| formula | system | theory | remark | result |
|---|---|---|---|---|
| initially bare TiN(100), with N replaced by 2 O at 5.6 per nm² | recoil ejection of TiO from the surface, kick along the outward normal to the group TiO as a whole with ligands that it shared with its neighbours, which has 1 Ti-N, 3 Ti-O and 1 O-Ti bonds to the surface and whose Ti is outermost, 0.71 nm² cell at 0 K, one trajectory after a recoil of 13.4 eV | r2SCAN molecular dynamics | - | maximum substrate atom displacement at the moment of TiO escape 0.89 Å |
| gaseous HfH2 | name: hafnium dihydride | r2SCAN-D4//ωB97X-D3(BJ) | - | EA (adiabatic) 0.63 eV |
| CH2CH2OH adsorbed on Mo(110) precovered with 2.9 (CH3)3CN per nm² | 1.75 nm² cell | r2SCAN+rVV10//rev-vdW-DF2 | the same calculation in rev-vdW-DF2 missed its lab check on clean surfaces | ΔEf (vs. CH₄(g), H₂O(g), H₂(g)) 1.47 eV |
| HfO₂ with an interfacial layer of SiO₂ on Si₀.₇₅Ge₀.₂₅(001) strained to match silicon | Si atom (bonded to 3 Si at 2.35 to 2.41 Å; 2.2 Å from the defect's centre; 7.3 Å into the Si0.75Ge0.25 from the Si0.75Ge0.25/SiO2 interface at the channel's lower face) at a Si vacancy (charge -1; spin moment 1 μB; 7.3 Å into the Si0.75Ge0.25 from the Si0.75Ge0.25/SiO2 interface at the channel's upper face) in a stack | HSE06 ΔSCF | atoms' shifts narrowly missed their lab check; one small model of the interface; the alloy is an ordered stand-in; the mean of any spin-split line; includes a move of the unpaired electrons, which photoemission may not show; the frozen core made Si's shifts 12% too large in test molecules | Si 2p binding energy shift with respect to the same atom without the defect -0.90 eV |